{"compound": "interstitial H near the Al₂O₃/Si(001) interface", "system": "interface 2, lower Si (001) face/Al₂O₃, 7.9 Å on the Si side, 2 Si coordination for charge +1, 1 Si coordination for charge -1", "method": "HSE", "remark": "one site in one model", "shortest interatomic distance from the H atom to a bonded neighbour, Si, charge state -1 [Å]": 1.720, "intrinsic atomic orbital (IAO) partial charge of H in charge state -1 [e]": -0.24}